DFT results

| compound | symmetry | method | density of states within about 0.2 eV of the Fermi level [states/eV per atom] |
|---|---|---|---|
| tetragonal Bi<sub>3</sub>Cu<sub>3</sub>Ag | I4mm, #107 | AM05 | 0.412 |